{"compound": "monoclinic tungsten diphosphide", "system": "(100) in-plane biaxial strain of +1.5%", "method": "PET-OMat-S (machine-learned potential)", "lowest q = 0 optical phonon frequency ν_opt (minus sign if imaginary) [cm⁻¹]": 133.7}
{"compound": "Br2Cl4Cs2Si", "space_group": "I4/mmm, #139", "method": "PET-MAD-S 1.6 (machine-learned potential)", "remark": "without LO-TO splitting", "ω_max(Γ) [cm⁻¹]": 406}
{"compound": "BrCaNSr", "space_group": "P63mc, #186", "method": "r²SCAN", "remark": "doubtful: two programs disagree under PBEsol", "optical anisotropy Δn (ne − no)": -0.042}
{"compound": "NbSSe3Sn", "space_group": "P3m1, #156", "method": "r2SCAN+rVV10", "DOS near EF (about ±0.2 eV) [states/eV per atom]": 0.620}
{"compound": "ScInW2O8", "space_group": "P-3m1", "system": "at 6 GPa", "method": "GGA-PBEsol", "theoretical band-gap energy [eV]": 2.23}
{"compound": "AgBiCu", "space_group": "P63mc, #186", "method": "HSE06", "theoretical band-gap energy [eV]": 0.00}
{"compound": "AgCu3MgSc", "space_group": "R3m, #160", "method": "PET-OMat-S (machine-learned potential)", "bulk modulus B [GPa]": 91}
{"compound": "PH2F3", "space_group": "Cmcm", "system": "at 2 GPa", "method": "optPBE-vdW", "remark": "without LO-TO splitting", "ω_max(Γ) [cm⁻¹]": 2623}
{"compound": "CoNiAgAl", "space_group": "Pmm2", "method": "PBEsol+DMFT", "theoretical band-gap energy [eV]": 0.00}
{"compound": "C4Mo2NbSi", "space_group": "P3m1, #156", "method": "TM", "theoretical band-gap energy [eV]": 0.00}
{"compound": "Ag2MnS3SeSi", "space_group": "Cm, #8", "method": "LDA", "formation enthalpy [eV atom⁻¹]": -0.34}
{"compound": "Rh3Zn2Sb", "space_group": "P-3m1", "system": "+3% uniaxial strain along [11-20], other dimensions held", "method": "GGA-PBEsol", "lowest q = 0 optical phonon frequency ν_opt (minus sign if imaginary) [cm⁻¹]": 91.79}
{"compound": "InAl3N4", "space_group": "P3m1", "system": "on the lattice of GaAl3N4", "method": "HSE06", "theoretical Eg^dir [eV]": 2.973}
{"compound": "InSr2", "space_group": "I4/mmm, #139", "method": "PET-MAD-S 1.6 (machine-learned potential)", "bulk modulus B [GPa]": 17}
{"compound": "CoO2Se2Sr2Zn", "space_group": "P3m1, #156", "method": "HSE06", "remark": "not the ground state", "largest local spin magnetic moment μ_spin [Bohr magnetons]": 2.465}
{"compound": "CsK3H4", "space_group": "I4/mmm", "system": "+1.6% biaxial strain in the (001) plane", "method": "r²SCAN", "ε(0)": 12.7}